Calculated properties

r²SCAN run on C54 TiSi2, Pt dopant on a Ti site (Pt_Ti) (remark: not checked against measurements) finished: relaxation volume = -1.3 Å³, slope of the formation energy with tensile biaxial strain in the (001) plane = 11 meV/%, slope of the formation energy with tensile strain under uniaxial stress along [100] = 34 meV/%
ωB97M-V//ωB97X-D3(BJ) run on gas-phase EI fragmentation pathway ReOF3 + e⁻ → ReF3 + O⁺ + 2e⁻ (remark: not checked against measurements) finished: thermochemical threshold energy at 0 K = 19.77 eV
GGA-PBEsol run on polar Pca2₁ phase of ZrO2 with 12.5 cat.% Ce, stress-free, one quasi-random Zr28Ce4O64 cell, lowest unconstrained path found for polarization reversal in 32 formula units (remark: not checked against measurements) finished: switching barrier = 19.9 meV per formula unit
HSE run on GaN, B dopant on a Ga site (B_Ga), in its lowest form at each charge (remark: not checked against measurements) finished: relaxation volume (charge +1, Fermi level at the valence band top) = -6.4 Å³, relaxation volume (charge +1, Fermi level at the conduction band bottom) = -0.3 Å³, slope of the formation energy with tensile biaxial strain in the (001) plane (charge +1, Fermi level at the valence band top) = 217 meV/%, slope of the formation energy with tensile strain under uniaxial stress along [100] (charge +1, Fermi level at the valence band top) = 74 meV/%
rev-vdW-DF2 run on RhCl(ads) on O-precovered Rh(111) with an O areal density of 6.0 × 10^14 cm⁻², 1.01 nm² cell finished: shortest bond from adsorbate Rh to surface Rh = 2.44 Å, shortest bond from adsorbate Cl to surface Rh = 2.43 Å, Rh-Cl bond length within the adsorbate = 2.31 Å
optB88-vdW//rev-vdW-DF2 run on reaction RhH(PF3)4* + H* → Rh(PF3)4* + H2* on the Al/Rh-terminated RhAl(110) surface (remark: this method puts whole depositions too far uphill) finished: reaction energy (each species adsorbed separately) = -0.80 eV
ωB97M-V//ωB97X-D3(BJ) run on gaseous Rh(OAc)2, name: bis(acetato)rhodium finished: Rh 4d share of the orbital emptied by vertical ionization = 85 %, O 2p share of the orbital emptied by vertical ionization = 15 %, root-mean-square radius of the orbital emptied by vertical ionization = 1.2 Å
CCSD(T)//PBE0-D3(BJ) run on gas-phase reaction BCl(OiPr)2 → BCl(OiPr) + OiPr (remark: not checked against measurements) finished: bond dissociation enthalpy at 298 K = 570.1 kJ/mol
DD-PBE0 on HSE06 geometries run on InP, phosphorus–indium divacancy (Va_P–Va_In), charge -1, spin 1/2, about C3v symmetry, nucleus: P with 3 In at 2.51 to 2.53 Å, 4.83 Å from the atom with the most spin, mean of 3 alike (remark: this charge is never the stable one) finished: net spin on the atom (in its Voronoi cell) = 0.005 electrons
transition-state theory on rev-vdW-DF2//r2SCAN+rVV10 run on hydroxylated wurtzite ZnO(0001), with 5.6 bridging OH per nm², reaction Hf(NMe2)4 → Hf(NMe2)3* + NMe2* (with further changes of bonds; Hf(NMe2)4 = tetrakis(dimethylamido)hafnium), 1.08 nm² cell, gas at 10 Pa (remark: this method missed its lab check on sticking probabilities; crowded by its periodic images; the polar slab has an unscreened field; the saddle may be that of another motion; with estimated vibrations) finished: log10 of the reaction probability per collision (250 °C) = 0.0
RPBE//r2SCAN+rVV10 run on amorphous SiO2 with a surface OH concentration of 4.1 × 10¹⁴ cm⁻², etch step (*O)2SiF2 + HF(g) + HF(g) → (*O)SiF3 + *OH + HF(g) (HF breaking the Si-O back bond, with a second HF as the proton's relay), at a site where one Si atom starts bonded to F at 1.58, F at 1.58, O at 1.59, O at 1.61 Å, 1.45 nm² cell (remark: r2SCAN+rVV10 missed its lab check on barriers; a better way to the gas may need less; one patch of a glass that a learned potential made; one site of one small amorphous model; the reference surface relaxed to a lower form; the surface is metastable, as it has a lower form) finished: overall barrier (largest rise from any state to a later one, desorption included) = 1.22 eV
binary-encounter-Bethe (BEB) theory on Hartree-Fock orbitals with an ωB97M-V threshold run on gaseous CClBrI2, name: bromochlorodiiodomethane (remark: not checked against measurements) finished: peak total electron-impact ionization cross section = 18.5 Å², electron energy at the peak of the ionization cross section = 61 eV
transition-state theory on rev-vdW-DF2//r2SCAN+rVV10 run on pristine Ru(0001), reaction HfCpCl3 → Hf(C5H5)Cl2* + Cl* (HfCpCl3 = trichloro(cyclopentadienyl)hafnium) at a full inhibitor layer of aniline (bound by aniline → C6H6N* + ½ H2; 1.9 per nm²), 1.57 nm² cell, gas at 10 Pa (remark: not checked against measurements; an unconfirmed saddle; the inhibitors move aside, over an unknown barrier; the product can fall back, so it assumes a further step that takes 1 s; with estimated vibrations) finished: log10 of the net rate per site in s⁻¹, ignoring competing reactions (150 °C) = -13.6, log10 of the net rate per site in s⁻¹, ignoring competing reactions (250 °C) = -10.9, log10 of the net rate per site in s⁻¹, ignoring competing reactions (350 °C) = -9.0
PBE0-D3(BJ)//ωB97X-D3(BJ) run on the gas-phase ion-pair formation e⁻ + Hguan → (CH3)2NC(NH)NCH(CH3)2⁻ + iPr⁺ + e⁻, parent molecule: N,N'-diisopropyl-N'',N''-dimethylguanidine (remark: not checked against measurements) finished: thermochemical threshold energy at 0 K = 8.56 eV
HISS run on V_O centre in the near-interface region of the SiO2/4H-SiC(11-20) system, 4.0 Å into the amorphous SiO2 from interface 2, at a site bonded to 2 Si (remark: one site in one model; not converged with the cell's size; the same calculation in HSE06 missed its lab check) finished: effective correlation energy U (charge +1) = -0.71 eV
r²SCAN run on interstitial O in amorphous In-Zn oxide (In:Zn = 2:1), charge 0, as a peroxide ion, with O bonded to In at 2.07 Å, In at 2.37 Å, and O bonded to Zn at 2.02 Å, In at 2.26 Å, In at 2.28 Å (remark: a learned potential made the glass) finished: O-O bond length = 1.475 Å, highest harmonic wavenumber of the defect's atoms, with the host held = 858 cm-1, mean Bader charge of that O = -0.70 e
r2SCAN+rVV10 on r2SCAN geometries run on Au interstitial in a-As2Se3, charge -1, Fermi level at mid-gap, mean over cells' lowest sites (remark: not checked against measurements; a learned potential made the glass; the guest binds to a flaw of the glass in some cells) finished: solution energy (against bulk Au) = 0.04 eV, solution energy (against a free Au atom) = -3.78 eV
LAK ΔSCF on r2SCAN geometries run on Ru(0001)–amorphous SiO2–Ru(0001) junction with O added at an areal density of 1.1 nm⁻², Ru atom (bonded to 9 Ru at 2.55 to 2.75 Å; in the electrode's outer plane) in a stack (remark: atoms' shifts narrowly missed their lab check; one small model of the interface) finished: difference of the Ru 3d binding energy from that of gaseous RuO4 (the solid's counted from the Fermi level, and the gas's from the vacuum level) = -15.70 eV, core-level Ru 3d binding-energy shift (relative to the mean line inside the electrode) = -0.47 eV
r²SCAN run on 4H-SiC, Tc dopant on a Si site (Tc_Si), on the quasi-cubic site of Si, net spin 2 μB at charge +1 and 1 μB at charge 0 finished: mass-weighted displacement ΔQ between the charge states (+1/0) = 0.81 amu^½ Å, largest displacement of an atom between the charge states (+1/0) = 0.06 Å
HSE run on monoclinic Ga2O3, O-Ti pair (O_i–Ti_Ga), in its lowest form at each charge (remark: it may have changed its form; not checked against measurements) finished: transition level above the valence band top at -2% biaxial strain in the (001) plane (+1/-1) = 2.505 eV, transition level above the valence band top at +2% biaxial strain in the (001) plane (+1/-1) = 2.275 eV
GGA-PBEsol run on one Ag adatom on pristine θ-TaN(0001) with Ta termination, unreacted with the surface (remark: the same calculation in r2SCAN+rVV10 missed its lab check) finished: binding energy against the free atom (positive if bound) = 3.40 eV
scalar-relativistic r2SCAN run on Ru–Sb pair (neutral atoms, isolated), lowest electronic state found, spin-unrestricted finished: expectation value of S² (1.4 Å apart) = 0.76, expectation value of S² (1.5 Å apart) = 0.75, expectation value of S² (1.6 Å apart) = 0.76, expectation value of S² (1.8 Å apart) = 0.78, expectation value of S² (2 Å apart) = 0.87, expectation value of S² (2.2 Å apart) = 1.23
RPBE on r2SCAN+rVV10 geometries run on LaNiO3(001)/Pca2_1-HfO2(001)/LaNiO3(001) heterostructure in short circuit with LaO electrode termination at both interfaces, 8 cation planes thick, cubic perovskite LaNiO3 strained to fit the film, abrupt single-domain model, polarization counted from cubic fluorite (remark: not checked against measurements; the electrode is strained by up to 6.6%; an electrode reconstructed) finished: out-of-plane electric field in the film (negative if it opposes the polarization) = -1.6 MV/cm
ωB97X-D3(BJ) run on gaseous Hf(MeCp)⁻, triplet, anion of: (methylcyclopentadienyl)hafnium (remark: a ground state's spin is unsure; more diffuse functions might bind the anion more) finished: Hirshfeld charge on the Hf atom = -0.39 e, Hirshfeld charge on the methylcyclopentadienyl ligand = -0.61 e, Hirshfeld spin population on the Hf atom = 1.41, Hirshfeld spin population on the methylcyclopentadienyl ligand = 0.59